Simulation summary

At the DFT-PBEsol level, Nb substituting for Mo in ZnPd₆Mo (P4/mmm, No. 123) (1 in 4) shows a density of states within about 0.4 eV of the Fermi energy of 0.586 states/eV per atom.
At the rVV10 level, a neutral W-on-Te antisite defect (site 1 of 3) in W₃NbS₅Te₃ (P3m1, No. 156) (36-atom cell) shows a density of states within about 0.4 eV of the Fermi energy of 0.421 states/eV per atom.